Crystal; Space group; System; Theory; Result
Ga3Al3P2As4; No. 156; +2.25% [1-100]/[0001] shear strain; PBE; calculated smallest direct gap 1.097 eV
ZrPtS4; No. 10; +1.6% biaxial strain parallel to (100); r²SCAN+D3(BJ)-ATM; cell volume per atom 21.3 Å³ per atom